[the RPA on formation and cohesion (on r²SCAN's orbitals)] AgCu3S8 (R-3): RPA formation energy = -0.11 eV atom⁻¹, cohesive energy in the random-phase approximation = 2.98 eV atom⁻¹
[r²SCAN+rVV10] Fr4Sr3CaBi4(001) surface (P-42m): ionisation energy = 2.45 eV